First-principles data

transition-state theory on RPBE//r2SCAN+rVV10 run on hydrogen-covered silicon (001)-2×1 surface with its in-plane lattice parameter changed by +3.0%, reaction GeH4(g) + H* → GeH3* + H2(g) (exchange with a surface group; the two bonds swap partners) at a surface Si atom, 2.51 nm² simulation cell (remark: not checked against measurements; a lower path may exist) finished: lg(r/s⁻¹) per free surface site, gas → TS, 1 Torr, 400 °C = -16.2, lg(r/s⁻¹) per free surface site, gas → TS, 1 Torr, 600 °C = -11.5, lg(r/s⁻¹) per free surface site, gas → TS, 1 Torr, 800 °C = -8.5, lg(r/s⁻¹) per free surface site, gas → TS, 1 Torr, 1000 °C = -6.5
transition-state theory on rev-vdW-DF2//r2SCAN+rVV10 run on α-cristobalite SiO2(101) with 4.9 single Si-OH groups per nm², etch step (*O)3SiH + H2O(g) → (*O)2SiH(OH) + *OH (H2O breaking the Si-O back bond), in-plane supercell area: 1.63 nm2 (remark: r2SCAN+rVV10 missed its lab check on barriers) finished: log10 of the pseudo-first-order rate constant in s⁻¹ per free site, from the gas at 1 Torr and 25 °C = -17.2, log10 of the pseudo-first-order rate constant in s⁻¹ per free site, from the gas at 1 Torr and 250 °C = -9.0, log10 of the pseudo-first-order rate constant in s⁻¹ per free site, from the gas at 1 Torr and 600 °C = -4.4, log10 of the first-order rate constant in s⁻¹ for reaction of the adsorbed reactant at 25 °C = -16.5, log10 of the first-order rate constant in s⁻¹ for reaction of the adsorbed reactant at 250 °C = -4.3, log10 of the first-order rate constant in s⁻¹ for reaction of the adsorbed reactant at 600 °C = 2.2